Compound & Space group & Method & Result \\
\hline
Sr2ZnAsN & P21/m & r²SCAN shifted to the HSE06 gap & refractive index (589 nm, 5° from c) 2.87; n(589 nm) nearly ⊥ bc 3.25; index of refraction along b at a wavelength of 589 nm 3.56 \\
Sr2ZnSnS5 & Cmc21 & r2SCAN & c-axis hole effective mass 0.43 m0; hole effective mass along a 1.3 m0; mh* (∥ b) 2.1 m0 \\